At the DFT-r2SCAN level, the Ca-In-Al compound Ca3In4Al2 (space group C2/m, monoclinic) (remark: doubtful: this method may have relaxed the cell to another structure than the given one) shows a density of states within about 0.2 eV of the Fermi energy of 0.367 states/eV per atom.

At the TPSS level, Pd4Mg3Al (space group P4/mmm) (P4/mmm order with 33% unlike pairs) shows a volume per atom of 15 A^3/atom.

At the DFT-PBEsol level, SrCu2O3 (space group Cmmm) shows a volume per atom of 13 A^3/atom.

According to DFT-HSE06, the In-Sc-Bi compound InScBi (space group P4/nmm, tetragonal) has a density of states within about 0.2 eV of the Fermi energy of 0.609 states/eV per atom.

According to DFT-r2SCAN, YIn3Ge4O14 (space group R-3m, rhombohedral) has a ΔHf of -2.1 eV/atom.

At the DFT-PBEsol level, Ru3Ni2GeSi4 (space group Amm2) shows a density of states within about 0.2 eV of the Fermi energy of 0.255 states/eV per atom.

At the DFT-r2SCAN level, the Ru-Sn compound Ru13Sn3 (space group Pm-3m, cubic) (cell parameters taken from Fe13Sn3) shows a calculated bandgap of 0.0 eV.

According to DFT (LDA), SnTaPt2Se8 (tin tantalum platinum selenide) (space group P2/m, monoclinic) (remark: doubtful: it includes the strain energy of another functional's geometry) has a ΔHf of -0.4 eV/atom.